## AlGaOSc6 [No. 119]
PBEsol results
mean density of states in a window of roughly ±0.4 eV centred on E_F: 0.957 states/eV per atom

## CoPtSi4 [No. 123]
PBEsol results
mean density of states in a window of roughly ±0.2 eV centred on E_F: 0.204 states/eV per atom